Simulation summary

1. Mn2CrVTe6 (R3, No. 146): r²SCAN+rVV10 plasma frequency 1.29 eV, square root of the mean-square Fermi velocity 2.31 ×10⁵ m/s, ρλ 79.4 ×10⁻¹⁶ Ω m², plasma frequency along the direction where it is lowest 1.13 eV, maximum plasma frequency 1.55 eV, figure of merit ρλ along the optimal transport axis 58.0 ×10⁻¹⁶ Ω m²
2. SmCoGa2 (Cmmm): r²SCAN plasma frequency 1.87 eV, square root of the mean-square Fermi velocity 2.14 ×10⁵ m/s, ρλ 33.4 ×10⁻¹⁶ Ω m², plasma frequency along the direction where it is lowest 1.33 eV, maximum plasma frequency 2.48 eV, figure of merit ρλ along the optimal transport axis 20.0 ×10⁻¹⁶ Ω m²
3. VMoPt4 (P4/mmm, No. 123): r²SCAN plasma frequency 4.99 eV, square root of the mean-square Fermi velocity 4.99 ×10⁵ m/s, ρλ 12.0 ×10⁻¹⁶ Ω m², plasma frequency along the direction where it is lowest 2.63 eV, maximum plasma frequency 5.82 eV, figure of merit ρλ along the optimal transport axis 9.10 ×10⁻¹⁶ Ω m²
4. Eu(OH)2·H2O (P21/m, No. 11): r²SCAN plasma frequency 0.58 eV, square root of the mean-square Fermi velocity 1.20 ×10⁵ m/s, ρλ 357 ×10⁻¹⁶ Ω m², plasma frequency along the direction where it is lowest 0.57 eV, maximum plasma frequency 0.59 eV, figure of merit ρλ along the optimal transport axis 322 ×10⁻¹⁶ Ω m²
5. YHfAg4 (P4/mmm): r²SCAN plasma frequency 3.35 eV, square root of the mean-square Fermi velocity 5.40 ×10⁵ m/s, ρλ 25.6 ×10⁻¹⁶ Ω m², plasma frequency along the direction where it is lowest 2.07 eV, maximum plasma frequency 3.84 eV, figure of merit ρλ along the optimal transport axis 19.4 ×10⁻¹⁶ Ω m²
6. Fe5Ge (Cmmm): r²SCAN plasma frequency 5.10 eV, square root of the mean-square Fermi velocity 4.74 ×10⁵ m/s, ρλ 11.2 ×10⁻¹⁶ Ω m², plasma frequency along the direction where it is lowest 4.99 eV, maximum plasma frequency 5.18 eV, figure of merit ρλ along the optimal transport axis 10.5 ×10⁻¹⁶ Ω m²
7. FeRh5Ga4 (P4/mmm, No. 123): r²SCAN plasma frequency 3.45 eV, square root of the mean-square Fermi velocity 4.47 ×10⁵ m/s, ρλ 20.7 ×10⁻¹⁶ Ω m², plasma frequency along the direction where it is lowest 1.88 eV, maximum plasma frequency 4.01 eV, figure of merit ρλ along the optimal transport axis 15.3 ×10⁻¹⁶ Ω m²
8. LaY2Al (Amm2, No. 38): r²SCAN plasma frequency 2.71 eV, square root of the mean-square Fermi velocity 2.76 ×10⁵ m/s, ρλ 19.9 ×10⁻¹⁶ Ω m², plasma frequency along the direction where it is lowest 2.38 eV, maximum plasma frequency 2.98 eV, figure of merit ρλ along the optimal transport axis 18.0 ×10⁻¹⁶ Ω m²
9. Y2C2Te (C2/c, No. 15): r²SCAN plasma frequency 1.76 eV, square root of the mean-square Fermi velocity 3.53 ×10⁵ m/s, ρλ 61.2 ×10⁻¹⁶ Ω m², plasma frequency along the direction where it is lowest 1.07 eV, maximum plasma frequency 2.08 eV, figure of merit ρλ along the optimal transport axis 45.8 ×10⁻¹⁶ Ω m²
10. NiMn3Am4O12 (P-1, No. 2): r²SCAN+U plasma frequency 0.22 eV, square root of the mean-square Fermi velocity 1.10 ×10⁵ m/s, plasma frequency along the direction where it is lowest 0.21 eV, maximum plasma frequency 0.23 eV, degree of spin polarization of the current -48 %
11. InSnO2 (R-3m, No. 166): r²SCAN plasma frequency 5.79 eV, square root of the mean-square Fermi velocity 13.1 ×10⁵ m/s, ρλ 19.5 ×10⁻¹⁶ Ω m², plasma frequency along the direction where it is lowest 1.73 eV, maximum plasma frequency 6.99 eV, figure of merit ρλ along the optimal transport axis 13.5 ×10⁻¹⁶ Ω m²
12. NiFeSe4 (C2/m, No. 12): r²SCAN+rVV10 plasma frequency 2.34 eV, square root of the mean-square Fermi velocity 2.80 ×10⁵ m/s, ρλ 29.3 ×10⁻¹⁶ Ω m², plasma frequency along the direction where it is lowest 1.38 eV, maximum plasma frequency 2.74 eV, figure of merit ρλ along the optimal transport axis 22.0 ×10⁻¹⁶ Ω m²
13. ordered LaSe0.25S0.75 (Pm-3m, No. 221): r²SCAN+rVV10 plasma frequency 5.57 eV, square root of the mean-square Fermi velocity 7.10 ×10⁵ m/s, ρλ 11.9 ×10⁻¹⁶ Ω m²
14. ordered Ta2.5Nb0.5W2 (P4/mmm, No. 123): r²SCAN plasma frequency 6.63 eV, square root of the mean-square Fermi velocity 5.68 ×10⁵ m/s, ρλ 6.89 ×10⁻¹⁶ Ω m², plasma frequency along the direction where it is lowest 4.93 eV, maximum plasma frequency 7.34 eV, figure of merit ρλ along the optimal transport axis 5.59 ×10⁻¹⁶ Ω m²
15. CsFeIrO6 (P312, No. 149): r²SCAN+U plasma frequency 0.47 eV, square root of the mean-square Fermi velocity 0.89 ×10⁵ m/s, ρλ 224 ×10⁻¹⁶ Ω m², plasma frequency along the direction where it is lowest 0.26 eV, maximum plasma frequency 0.55 eV, figure of merit ρλ along the optimal transport axis 178 ×10⁻¹⁶ Ω m²
16. La12Ru6Sn (Im-3, No. 204): r²SCAN plasma frequency 2.07 eV, square root of the mean-square Fermi velocity 2.26 ×10⁵ m/s, ρλ 29.0 ×10⁻¹⁶ Ω m²
17. post-perovskite calcium iridate: r²SCAN plasma frequency 1.52 eV, square root of the mean-square Fermi velocity 2.08 ×10⁵ m/s, ρλ 44.5 ×10⁻¹⁶ Ω m², plasma frequency along the direction where it is lowest 0.14 eV, maximum plasma frequency 2.54 eV, figure of merit ρλ along the optimal transport axis 16.0 ×10⁻¹⁶ Ω m²
18. YMg3Ni2 (C2/m, No. 12): r²SCAN plasma frequency 3.32 eV, square root of the mean-square Fermi velocity 4.03 ×10⁵ m/s, ρλ 19.2 ×10⁻¹⁶ Ω m², plasma frequency along the direction where it is lowest 2.96 eV, maximum plasma frequency 3.59 eV, figure of merit ρλ along the optimal transport axis 16.8 ×10⁻¹⁶ Ω m²
19. ErPt2 Laves phase: r²SCAN plasma frequency 3.96 eV, square root of the mean-square Fermi velocity 4.69 ×10⁵ m/s, ρλ 15.7 ×10⁻¹⁶ Ω m²
20. BaNiIrGe2 (I-4m2, No. 119): r²SCAN plasma frequency 3.63 eV, square root of the mean-square Fermi velocity 4.60 ×10⁵ m/s, ρλ 18.2 ×10⁻¹⁶ Ω m², plasma frequency along the direction where it is lowest 2.88 eV, maximum plasma frequency 3.95 eV, figure of merit ρλ along the optimal transport axis 15.2 ×10⁻¹⁶ Ω m²
21. Tl3NiCl6 (P21/c): r²SCAN+U+rVV10 plasma frequency 0.90 eV, square root of the mean-square Fermi velocity 2.45 ×10⁵ m/s, ρλ 161 ×10⁻¹⁶ Ω m², plasma frequency along the direction where it is lowest 0.86 eV, maximum plasma frequency 0.92 eV, figure of merit ρλ along the optimal transport axis 155 ×10⁻¹⁶ Ω m²
22. Hf5Co2 (C2/c, No. 15): r²SCAN plasma frequency 1.90 eV, square root of the mean-square Fermi velocity 1.81 ×10⁵ m/s, ρλ 27.3 ×10⁻¹⁶ Ω m², plasma frequency along the direction where it is lowest 1.36 eV, maximum plasma frequency 2.37 eV, figure of merit ρλ along the optimal transport axis 19.0 ×10⁻¹⁶ Ω m²
23. SrNi4Zn8 (I4/mmm, No. 139): r²SCAN plasma frequency 5.26 eV, square root of the mean-square Fermi velocity 5.83 ×10⁵ m/s, ρλ 10.9 ×10⁻¹⁶ Ω m², plasma frequency along the direction where it is lowest 3.94 eV, maximum plasma frequency 5.80 eV, figure of merit ρλ along the optimal transport axis 9.05 ×10⁻¹⁶ Ω m²
24. CaPt3In6 (P21/m, No. 11): r²SCAN plasma frequency 4.03 eV, square root of the mean-square Fermi velocity 5.99 ×10⁵ m/s, ρλ 19.4 ×10⁻¹⁶ Ω m², plasma frequency along the direction where it is lowest 3.30 eV, maximum plasma frequency 5.05 eV, figure of merit ρλ along the optimal transport axis 13.1 ×10⁻¹⁶ Ω m²
25. Na3PoS2 (Ibam, No. 72): r²SCAN+rVV10 plasma frequency 1.61 eV, square root of the mean-square Fermi velocity 2.19 ×10⁵ m/s, ρλ 68.4 ×10⁻¹⁶ Ω m², plasma frequency along the direction where it is lowest 0.42 eV, maximum plasma frequency 2.70 eV, figure of merit ρλ along the optimal transport axis 29.5 ×10⁻¹⁶ Ω m²
26. Sc2Sb (P4/nmm, No. 129): r²SCAN plasma frequency 2.95 eV, square root of the mean-square Fermi velocity 3.57 ×10⁵ m/s, ρλ 20.7 ×10⁻¹⁶ Ω m², plasma frequency along the direction where it is lowest 1.74 eV, maximum plasma frequency 3.40 eV, figure of merit ρλ along the optimal transport axis 15.7 ×10⁻¹⁶ Ω m²
27. TlPb2NpO8 (Cmmm): r²SCAN plasma frequency 2.00 eV, square root of the mean-square Fermi velocity 3.74 ×10⁵ m/s, ρλ 49.0 ×10⁻¹⁶ Ω m², plasma frequency along the direction where it is lowest 1.54 eV, maximum plasma frequency 2.46 eV, figure of merit ρλ along the optimal transport axis 31.9 ×10⁻¹⁶ Ω m²
28. Y10In3Sn3 (P-62m): r²SCAN plasma frequency 0.90 eV, square root of the mean-square Fermi velocity 1.51 ×10⁵ m/s, ρλ 102 ×10⁻¹⁶ Ω m², plasma frequency along the direction where it is lowest 0.84 eV, maximum plasma frequency 0.93 eV, figure of merit ρλ along the optimal transport axis 93.3 ×10⁻¹⁶ Ω m²
29. Sr2Pt4InSn3 (P-4m2, No. 115): r²SCAN plasma frequency 4.49 eV, square root of the mean-square Fermi velocity 6.03 ×10⁵ m/s, ρλ 15.3 ×10⁻¹⁶ Ω m², plasma frequency along the direction where it is lowest 3.28 eV, maximum plasma frequency 4.98 eV, figure of merit ρλ along the optimal transport axis 12.0 ×10⁻¹⁶ Ω m²
30. In4Sn3Bi2 (C2/m, No. 12): r²SCAN+rVV10 plasma frequency 5.61 eV, square root of the mean-square Fermi velocity 8.44 ×10⁵ m/s, ρλ 14.3 ×10⁻¹⁶ Ω m², plasma frequency along the direction where it is lowest 5.06 eV, maximum plasma frequency 6.07 eV, figure of merit ρλ along the optimal transport axis 12.7 ×10⁻¹⁶ Ω m²
31. YCu9Ag2 (R-3m, No. 166): r²SCAN plasma frequency 4.77 eV, square root of the mean-square Fermi velocity 5.44 ×10⁵ m/s, ρλ 13.3 ×10⁻¹⁶ Ω m², plasma frequency along the direction where it is lowest 4.22 eV, maximum plasma frequency 5.71 eV, figure of merit ρλ along the optimal transport axis 9.95 ×10⁻¹⁶ Ω m²
32. V4FeRu3 (Pmmm): r²SCAN plasma frequency 4.55 eV, square root of the mean-square Fermi velocity 3.25 ×10⁵ m/s, ρλ 8.41 ×10⁻¹⁶ Ω m², plasma frequency along the direction where it is lowest 3.87 eV, maximum plasma frequency 4.89 eV, figure of merit ρλ along the optimal transport axis 7.29 ×10⁻¹⁶ Ω m²